First-principles data

Q: What does r²SCAN ΔSCF on r²SCAN+rVV10 geometries give for a surface O atom (bonded to 3 Ru, and to Ru of the adsorbate; 0.1 Å above the adsorbate-free surface's top heavy atom) beside the adsorbed product of the step Ru(EtCp)2 → Ru(EtCp)* + EtCp* on O-precovered Ru(0001) (0.25 ML, hcp sites, 2×2) (surface coverage 0.99 nm⁻²) (remark: its lab check passed, but had no case like this; the product may have lower forms)?
A: The binding energy Eb of the oxygen 1s level with respect to the Fermi energy after calibration to one experimental line is 530.46 eV.

Task: estimate the rev-vdW-DF2 result for an HEtCp molecule adsorbed on the (111) surface of iridium (EtCpH: 1-ethylcyclopentadiene).
Answer: shortest adsorbate-to-substrate C–Ir bond distance 2.13 Å and maximum C–C bond distance in the adsorbate 1.54 Å

Task: estimate the HSE06 (relaxed in HSE06) result for one excess H2O in molecular or dissociated (2 OH) form in a-InGaZnO (In/Ga/Zn = 2/1/1) (at a site beside a void where it rests at charge 0 as two hydroxyls, with O bonded to Ga at 1.86 Å, Zn at 1.95 Å, and O bonded to Ga at 2.03 Å, Zn at 2.05 Å, In at 2.21 Å, Fermi level at the conduction band minimum, against water vapour) (remark: a learned potential made the glass; not checked against measurements, and a related check on crystals missed; without dispersion; one site in one model).
Answer: defect formation energy, q = 0 -0.56 eV

Q: What does r²SCAN+rVV10 give for a C atom (in C5H8InO3; bonded to H and 2 C) of the adsorbed product of the step O-In(acac)2* + H2O → O-In(OH)(acac)* + Hacac (earlier: In(acac)3 binds at O-H and loses acac as Hacac) on amorphous InGaZnO4 with 6.9 OH per nm² (coverage 0.86 per nm²) (remark: one small patch, and a learned potential made the glass; the surface is metastable, as it has a lower form; the product may have lower forms)?
A: The bond length d(C-H) is 1.08 Å, the shortest C–C bond is 1.39 Å, the maximum bond distance r_max(C–C) is 1.40 Å and the vertical distance above the highest heavy atom of the adsorbate-free surface is 1.1 Å.

Task: estimate the rev-vdW-DF2//PBE0-D3(BJ) result for the gas-phase reaction Hf2Br8 → 2 HfBr4 (remark: not checked against measurements).
Answer: ΔHd at 298 K (dissociation) 11.3 kJ mol⁻¹

Q: What does r²SCAN+rVV10 with PBEsol's Born charges and ε∞ give for a rock-salt MgO supercell with 4 of its 16 Mg atoms replaced by Be (one quasi-random cell, (111) film at -1% biaxial strain, space group P1, pseudocubic axes a ≤ b ≤ c, single domain at 0 K and fixed strain) (remark: this method missed its lab check; for one orientation of the dopants; r2SCAN+rVV10 misses the rise in permittivity seen in real (Be,Mg)O films)?
A: The smallest eigenvalue of the static dielectric tensor is 8.46, the principal static dielectric constant ε2 (ε1 ≤ ε2 ≤ ε3) is 8.87 and the largest principal component of the total (electronic + ionic) static dielectric tensor is 11.0.

Q: What does ωB97X-D3(BJ) give for gaseous SnEt2 (name: diethyltin)?
A: The distance from the tin centre to a ligand carbon atom is 2.180 Å and the angle subtended at Sn by two C atoms is 93 degrees.

Q: What does harmonic transition-state theory on rev-vdW-DF2 give for the reaction Al(EtCp)(CH3)* → Al(CH3)* + (EtCp)* on Al/Co-terminated CoAl(110) (remark: this method missed its lab check on barriers)?
A: The log10(kf/s⁻¹) at 200 °C is 7.7, the log10(kf/s⁻¹) at 300 °C is 8.7, the log10(kf/s⁻¹) at 400 °C is 9.4 and the log10 of the reverse rate constant in s⁻¹ at 300 °C, per site at unit coverages is 7.3.